Simulation summary

Q: What does r2SCAN ΔSCF on r2SCAN+rVV10 geometries give for a Cl atom (in Cl5Si2; bonded to Si, and to Hf of the surface) of the adsorbed product of the step O-H* + Si2Cl6 → O-Si(SiCl3)Cl2* + HCl (SiCl3 = trichlorosilyl) on hydroxylated m-HfO2(001) at a bridging OH coverage of 7.6 nm⁻² (adsorbate coverage of 0.95 per nm²) (remark: its lab check passed, but had no case like this; the product may have lower forms)?
A: The Cl 2p3/2 binding energy (referenced to the vacuum level of the adsorbate-free surface, calibrated to one measured line) is 204.66 eV.